{"formula": "Sc4Ru2CuGa", "sg": "No. 166", "xc": "r²SCAN", "electrons per atom (filled shells, Sc 3d)": 1.8, "band centre from the Fermi level (filled shells, Sc 3d) [eV]": -2.05, "electrons per atom (filled shells, Ru 4d)": 7.5, "band centre from the Fermi level (filled shells, Ru 4d) [eV]": -2.08, "electrons per atom (filled shells, Cu 3d)": 9.7, "band centre from the Fermi level (filled shells, Cu 3d) [eV]": -3.42}
{"formula": "Y10RuIn3", "sg": "P63/mmc", "xc": "r²SCAN", "electrons per atom (filled shells, Y 4d)": 2.0, "band centre from the Fermi level (filled shells, Y 4d) [eV]": -1.33, "electrons per atom (filled shells, Ru 4d)": 7.5, "band centre from the Fermi level (filled shells, Ru 4d) [eV]": -2.22, "electrons per atom (filled shells, In 5s)": 1.2, "band centre from the Fermi level (filled shells, In 5s) [eV]": -5.79}
{"formula": "Mg14HfCu", "sg": "No. 38", "xc": "r²SCAN", "electrons per atom (filled shells, Hf 5d)": 3.9, "band centre from the Fermi level (filled shells, Hf 5d) [eV]": -1.26, "electrons per atom (filled shells, Cu 3d)": 9.8, "band centre from the Fermi level (filled shells, Cu 3d) [eV]": -2.87}
{"formula": "ScNiRhSn", "sg": "No. 216", "xc": "r²SCAN", "electrons per atom (filled shells, Sn 5s)": 1.3, "band centre from the Fermi level (filled shells, Sn 5s) [eV]": -8.67, "electrons per atom (filled shells, Sn 5p)": 3.1, "band centre from the Fermi level (filled shells, Sn 5p) [eV]": -3.85}
{"formula": "W2Mn3Fe", "sg": "No. 166", "xc": "r²SCAN", "electrons per atom (filled shells, W 5d)": 5.1, "band centre from the Fermi level (filled shells, W 5d) [eV]": -2.68, "electrons per atom (filled shells, Mn 3d)": 5.8, "band centre from the Fermi level (filled shells, Mn 3d) [eV]": -2.48, "electrons per atom (filled shells, Fe 3d)": 6.8, "band centre from the Fermi level (filled shells, Fe 3d) [eV]": -2.63}
{"formula": "BaPa4O10", "sg": "No. 139", "xc": "r²SCAN", "electrons per atom (filled shells, O 2p)": 4.6, "band centre from the Fermi level (filled shells, O 2p) [eV]": -5.49}
{"formula": "ordered Hf0.75Ti0.25V2", "sg": "No. 8", "xc": "r²SCAN", "electrons per atom (filled shells, Hf 5d)": 3.1, "band centre from the Fermi level (filled shells, Hf 5d) [eV]": -1.33, "electrons per atom (filled shells, Ti 3d)": 2.8, "band centre from the Fermi level (filled shells, Ti 3d) [eV]": -1.00, "electrons per atom (filled shells, V 3d)": 4.0, "band centre from the Fermi level (filled shells, V 3d) [eV]": -1.20}
{"formula": "Ta3B2As", "sg": "No. 194", "xc": "r²SCAN", "electrons per atom (filled shells, As 4p)": 3.6, "band centre from the Fermi level (filled shells, As 4p) [eV]": -4.03}
{"formula": "Cs2Sc2USe6", "sg": "No. 12", "xc": "r²SCAN+rVV10", "electrons per atom (filled shells, Se 4p)": 4.7, "band centre from the valence band top (filled shells, Se 4p) [eV]": -2.45}
{"formula": "CsCo(SeO4)2", "sg": "No. 2", "xc": "r²SCAN+U", "electrons per atom (filled shells, Cs 5p)": 6.0, "band centre from the valence band top (filled shells, Cs 5p) [eV]": -5.23, "electrons per atom (filled shells, Co 3d)": 6.7, "band centre from the valence band top (filled shells, Co 3d) [eV]": -4.61, "electrons per atom (filled shells, Se 4p)": 1.4, "band centre from the valence band top (filled shells, Se 4p) [eV]": -5.23}
{"formula": "K3Na3Nb8O15(PO4)5", "sg": "No. 155", "xc": "r²SCAN", "electrons per atom (filled shells, O 2p)": 4.9, "band centre from the valence band top (filled shells, O 2p) [eV]": -5.42}
{"formula": "pyrochlore bismuth ruthenium oxide", "xc": "r²SCAN", "electrons per atom (filled shells, O 2p)": 4.9, "band centre from the Fermi level (filled shells, O 2p) [eV]": -4.61}
{"formula": "SrCaPdAu", "sg": "Amm2", "xc": "r²SCAN", "electrons per atom (filled shells, Pd 4d)": 9.7, "band centre from the Fermi level (filled shells, Pd 4d) [eV]": -2.55, "electrons per atom (filled shells, Au 5d)": 9.8, "band centre from the Fermi level (filled shells, Au 5d) [eV]": -4.87}
{"formula": "LaCoB", "sg": "No. 129", "xc": "r²SCAN+rVV10", "electrons per atom (filled shells, La 5d)": 2.2, "band centre from the Fermi level (filled shells, La 5d) [eV]": -1.86, "electrons per atom (filled shells, La 4f)": 0.2, "band centre from the Fermi level (filled shells, La 4f) [eV]": -1.65, "electrons per atom (filled shells, Co 3d)": 7.8, "band centre from the Fermi level (filled shells, Co 3d) [eV]": -2.27}
{"formula": "Rb4Ag2BiAs", "sg": "Amm2", "xc": "r²SCAN+rVV10", "electrons per atom (filled shells, Bi 6p)": 4.5, "band centre from the valence band top (filled shells, Bi 6p) [eV]": -0.82, "electrons per atom (filled shells, As 4s)": 1.8, "band centre from the valence band top (filled shells, As 4s) [eV]": -9.44, "electrons per atom (filled shells, As 4p)": 4.5, "band centre from the valence band top (filled shells, As 4p) [eV]": -0.90}
{"formula": "Ti3MoIn2", "sg": "No. 65", "xc": "r²SCAN", "electrons per atom (filled shells, In 5p)": 2.5, "band centre from the Fermi level (filled shells, In 5p) [eV]": -3.00}